Calculated properties

At the TASK level, the (101) face of tetragonal Rb2TcCl2Br4 [I4/mmm] (t_film = 17.5 Å) shows a density of states within about 0.2 eV of the Fermi level of 1.522 states/eV per atom.

According to r²SCAN, the (001) surface of InSn [Pmmn] (13.4 Å film) has a density of states within about 0.2 eV of the Fermi level of 0.394 states/eV per atom.